Simulation summary

trigonal TaMo₃Se₇Te (P3m1), neutral vacant Mo site (site 1 of 3), 36 atoms per supercell
functional: rVV10
DOS near E_F (about ±0.4 eV): 0.426 states/eV per atom

T′-lanthanum copper oxide (I4/mmm), Co at the Cu position, site fraction 1/5
functional: DFT (PBEsol)
substitutional energy: -0.18 eV

(1 0 0) tetragonal Ni₆SiS₂ surface (I4mm), 5.2 Å thick layer
functional: r2SCAN meta-GGA
calculated bandgap: 0.00 eV

(112̄0) trigonal ZrTa₃Al₂C₂ surface (P3m1), 6.2 Å thick layer
functional: HSE06 hybrid DFT
calculated bandgap: 0.00 eV

(112̄0) rhombohedral RbAlSbH surface (R3m), 4.4 Å thick layer
functional: sX-LDA
calculated bandgap: 1.96 eV

Mo4C3Si (Pmm2)
functional: HSE06 hybrid DFT
DOS near E_F (about ±0.4 eV): 0.268 states/eV per atom

LiTaIrAl (F-43m), (110) surface, 10.8 Å film
functional: HISS
calculated bandgap: 0.00 eV

Hg2ZnSTe2 (I-4m2), (100) surface, 10.9 Å film
functional: DFT-LDA
remark: doubtful: it includes the strain energy of another functional's geometry
E_surf: 0.31 J/m2

MoIr2 (Pnma)
functional: GAM
DOS near E_F (about ±0.4 eV): 0.573 states/eV per atom

AuI (C2/m), neutral Au vacancy (site 1 of 2), 32-atom cell
functional: rVV10
average outward displacement of the defect's nearest neighbors: -0.194 Å
maximum atomic displacement in the host lattice: 0.302 Å

monoclinic Sc₄SiAsS₂ (P2/m), P at the As position, site fraction 1/4
functional: HISS
DOS near E_F (about ±0.4 eV): 0.205 states/eV per atom

tetragonal CoPtPdNi (I4̄m2), neutral C interstitial, 32 atoms per supercell
functional: r2SCAN meta-GGA
remark: doubtful
total spin moment m_s of the cell: 26.12 μB

Ti3NbC2N2 (Cmmm), neutral C vacancy, 32-atom cell, from the pure elements
functional: HSE06 hybrid DFT
remark: doubtful: it includes the strain energy of another functional's geometry
E_f: 0.61 eV

ZnGeO3 (Pnma), P substituting for Zn, 12.5% P
functional: HSE06 hybrid DFT
calculated maximum gap around the Fermi energy: 1.753 eV
calculated HOMO-LUMO gap: 0.000 eV

orthorhombic barium aluminum oxide (Ama2), neutral vacant Ba site, 42 atoms per supercell
functional: vdW-DF
total spin moment m_s of the cell: 2 μB
largest atomic spin magnetic moment: 0.287 μB

Nb3Te4 (P63/m)
functional: rev-vdW-DF2
DOS near E_F (about ±0.4 eV): 0.475 states/eV per atom

Sc5Ni4Zn (P4/mmm), (110) surface, 6.7 Å film
functional: HSE06 hybrid DFT
remark: doubtful
DOS near E_F (about ±0.2 eV): 0.552 states/eV per atom

cubic CaCu₇O₁₂ (Im3̄), neutral C interstitial, 40 atoms per supercell
functional: HISS
DOS near E_F (about ±0.4 eV): 0.137 states/eV per atom

tetragonal Y₂RuNi₃Ga₄ (P4̄m2), neutral vacant Ni site (4-fold site), 30 atoms per supercell
functional: DFT (PBEsol)
DOS near E_F (about ±0.4 eV): 0.655 states/eV per atom

cubic Co₇Pt (Fm3̄m)
functional: RPA@PBEsol
remark: doubtful: it includes the strain energy of another functional's geometry
ΔE_mix vs. Fm3̄m Co and Fm3̄m Pt: -17.11 meV/atom

orthorhombic MnCoCuNi (Pmmm)
functional: DFT (PBEsol)
DOS near E_F (about ±0.4 eV): 1.140 states/eV per atom
spin polarization near the Fermi level: 0.07 %
largest atomic spin magnetic moment: 2.916 μB
alloy formation enthalpy from the P4/mmm parent compounds MnCo₂Ni and MnCu₂Ni: 38.59 meV/atom

(1 0 0) monoclinic CaMgAuAl surface (C2/m), 10.3 Å thick layer
functional: DFT (PBEsol)
remark: doubtful
DOS near E_F (about ±0.2 eV): 0.425 states/eV per atom

triclinic PdFe₃CuNi₂ (P1)
functional: EAM (force field)
average volume per atom: 12.0 A^3/atom

(1 0 1) tetragonal Sc₅ZrAu₄ surface (P4/mmm), 9.8 Å thick layer
functional: HSE06 hybrid DFT
remark: doubtful: it includes the strain energy of another functional's geometry
E_surf: 1.54 J/m2

(1 0 0) tetragonal CaRhBi₂ surface (P4/nmm), 9.0 Å thick layer
functional: r2SCAN meta-GGA
DOS near E_F (about ±0.2 eV): 0.309 states/eV per atom

rhombohedral NbWTi₂C₄ (R3̄m)
functional: r2SCAN meta-GGA
DOS near E_F (about ±0.4 eV): 0.329 states/eV per atom

orthorhombic K₂Ag₂TiS₄ (C222), neutral O interstitial, relative to the pure elements, supercell of 36 atoms
functional: r2SCAN meta-GGA
E_f: -0.72 eV

TlO4Br (Pnma), (001) surface, 11.4 Å film
functional: HSE06 hybrid DFT
ionisation energy: 8.36 eV

HfZn3Ga3 (R-3m), Sn substituting for Ga, 1 in 12
functional: HSE06 hybrid DFT
substitutional energy: 0.34 eV

VNiSi (Pnma), (010) surface, 7.0 Å film
functional: MACE-MPA-0 (machine-learned potential)
E_surf: 2.55 J/m2

monoclinic HfZrSe₂Te₂ (Pm), nanosheet, 2-layer slab
functional: r2SCAN+D3(BJ)
remark: doubtful: the gap is so narrow that the bands may be crossed or inverted
calculated lowest direct band-gap energy E_dir: 0.141 eV

(112̄0) rhombohedral In₅NAs₃Sb surface (R3m), 6.3 Å thick layer
functional: DFT (PBEsol)
E_surf: 0.43 J/m2